DFT results

Q: What does r2SCAN+U give for Ni$_{2}$MgO$_{4}$ (Pbcm)?
A: The magnesium electric field gradient (V$_{zz}$) is 2.00 ×10²¹ V/m², the asymmetry parameter of the electric field gradient at Mg is 0.44, the size of the Mg NMR quadrupolar coupling C$_{Q}$ is 9.61 MHz, the highest Mg NQR frequency is 2.78 MHz, the nickel electric field gradient (V$_{zz}$) is -1.79 ×10²¹ V/m² and the asymmetry parameter of the electric field gradient at Ni is 0.52.

Task: estimate the r2SCAN meta-GGA result for CoMnZrHf (P4mm).
Answer: hafnium electric field gradient (V$_{zz}$) 7.05 ×10²¹ V/m², asymmetry parameter of the electric field gradient at Hf 0.00, size of the Hf NMR quadrupolar coupling C$_{Q}$ 575 MHz, highest Hf NQR frequency 123 MHz, zirconium electric field gradient (V$_{zz}$) -2.61 ×10²¹ V/m² and asymmetry parameter of the electric field gradient at Zr 0.00

Q: What does r2SCAN+rVV10 give for Cd$_{2}$Ba$_{3}$Li$_{2}$As$_{4}$ (P-3m1)?
A: The lithium electric field gradient (V$_{zz}$) is 0.35 ×10²¹ V/m², the asymmetry parameter of the electric field gradient at Li is 0.00, the size of the Li NMR quadrupolar coupling C$_{Q}$ is 0.341 MHz, the highest Li NQR frequency is 0.170 MHz, the cadmium electric field gradient (V$_{zz}$) is 1.20 ×10²¹ V/m² and the asymmetry parameter of the electric field gradient at Cd is 0.00.

Task: estimate the r2SCAN meta-GGA result for CdAsO2F (P21/m).
Answer: fluorine electric field gradient (V$_{zz}$) -4.13 ×10²¹ V/m² and asymmetry parameter of the electric field gradient at F 0.68

Task: estimate the r2SCAN meta-GGA result for technetium dioxide (TcO$_{2}$) (P2$_{1}$/c).
Answer: technetium electric field gradient (V$_{zz}$) 4.40 ×10²¹ V/m², asymmetry parameter of the electric field gradient at Tc 0.17, size of the Tc NMR quadrupolar coupling C$_{Q}$ 13.7 MHz and highest Tc NQR frequency 2.28 MHz

Task: estimate the r2SCAN meta-GGA result for Tl$_{2}$MgSc (P4/mmm).
Answer: scandium electric field gradient (V$_{zz}$) -0.51 ×10²¹ V/m², asymmetry parameter of the electric field gradient at Sc 0.00, size of the Sc NMR quadrupolar coupling C$_{Q}$ 2.72 MHz, highest Sc NQR frequency 0.583 MHz, magnesium electric field gradient (V$_{zz}$) 0.71 ×10²¹ V/m² and asymmetry parameter of the electric field gradient at Mg 0.00

Task: estimate the r2SCAN meta-GGA result for indium monoxide (InO) (I4/mmm).
Answer: indium electric field gradient (V$_{zz}$) -11.1 ×10²¹ V/m², asymmetry parameter of the electric field gradient at In 0.00, size of the In NMR quadrupolar coupling C$_{Q}$ 208 MHz, highest In NQR frequency 34.6 MHz, oxygen electric field gradient (V$_{zz}$) -0.32 ×10²¹ V/m² and asymmetry parameter of the electric field gradient at O 0.00

Task: estimate the r2SCAN meta-GGA result for Zn$_{5}$RhNi$_{4}$ (P4/mmm).
Answer: rhodium electric field gradient (V$_{zz}$) 2.06 ×10²¹ V/m² and asymmetry parameter of the electric field gradient at Rh 0.00

Q: What does r2SCAN meta-GGA give for Pb$_{2}$PtRb (Cmcm)?
A: The rubidium electric field gradient (V$_{zz}$) is -4.43 ×10²¹ V/m², the asymmetry parameter of the electric field gradient at Rb is 0.73, the size of the Rb NMR quadrupolar coupling C$_{Q}$ is 14.3 MHz, the highest Rb NQR frequency is 7.75 MHz, the lead electric field gradient (V$_{zz}$) is 7.26 ×10²¹ V/m² and the asymmetry parameter of the electric field gradient at Pb is 0.42.

Task: estimate the r2SCAN meta-GGA result for Sn$_{6}$Ru$_{4}$Y (I-42m).
Answer: yttrium electric field gradient (V$_{zz}$) 9.47 ×10²¹ V/m², asymmetry parameter of the electric field gradient at Y 0.00, ruthenium electric field gradient (V$_{zz}$) 5.45 ×10²¹ V/m², asymmetry parameter of the electric field gradient at Ru 0.23, size of the Ru NMR quadrupolar coupling C$_{Q}$ 60.6 MHz and highest Ru NQR frequency 18.0 MHz

Task: estimate the r2SCAN meta-GGA result for La3Ru2Cu2Ge4 (Immm).
Answer: ruthenium electric field gradient (V$_{zz}$) 7.28 ×10²¹ V/m², asymmetry parameter of the electric field gradient at Ru 0.07, size of the Ru NMR quadrupolar coupling C$_{Q}$ 81.0 MHz, highest Ru NQR frequency 24.3 MHz, copper electric field gradient (V$_{zz}$) 6.21 ×10²¹ V/m² and asymmetry parameter of the electric field gradient at Cu 0.31

Q: What does r2SCAN+U give for Au$_{2}$MnCuO$_{6}$ (C2/c)?
A: The copper electric field gradient (V$_{zz}$) is 13.5 ×10²¹ V/m², the asymmetry parameter of the electric field gradient at Cu is 0.08, the size of the Cu NMR quadrupolar coupling C$_{Q}$ is 72.0 MHz, the highest Cu NQR frequency is 36.0 MHz, the manganese electric field gradient (V$_{zz}$) is -1.45 ×10²¹ V/m² and the asymmetry parameter of the electric field gradient at Mn is 0.71.